At the r2SCAN ΔSCF level, the tin–zinc complex (Sn_In–Zn_Ga) in monoclinic indium gallium zinc oxide [P2/m] (Ga and Zn ordered in rows, charge 0, on the In site with 6 O at 2.17 to 2.23 Å, atom: Zn with 5 O at 1.97 to 2.29 Å, part of the defect) (remark: such values missed their lab check, which had only other elements) shows a core-level Zn 2p binding-energy shift (relative to the perfect crystal) of -0.25 eV, an initial-state part of the Zn 2p shift (relative to the perfect crystal) of -0.26 eV and a final-state (screening) part of the Zn 2p shift (relative to the perfect crystal) of 0.01 eV.